First-principles data

At the r2SCAN+U+rVV10 level, C2H18CoN2O12S2 (P-1, No. 2) shows a net spin moment of 0.08 μB/atom.

At the r2SCAN+U+rVV10 level, Fe2PuCl8 (C2/m, No. 12) shows a net spin moment of 0.00 μB/atom.

According to r2SCAN+U, K2Sr2PuO6 (C2/m, No. 12) has a net spin moment of 0.18 μB/atom.

At the r2SCAN level, Ru3Sn2S2 (R-3m) shows a net spin moment of 0.00 μB/atom.